Calculated properties

| Formula | Symmetry | Method | Result |
|---|---|---|---|
| Co3TeO8 | R-3m | r²SCAN+U | NN Co–O separation 1.85 Å; NN Te–O separation 1.96 Å |
| dysprosium rhenium oxide (Dy2ReO5) | I4/m, #87 | r²SCAN shifted to the HSE06 gap | refractive index extrapolated to infinite wavelength 2.35; electronic part of the relative permittivity (εel) 5.50; 589 nm refractive index 2.56; Δn(λ → ∞) 0.209; Δn(589 nm) 0.192; direct absorption onset at α = 1 μm⁻¹ 2.07 eV |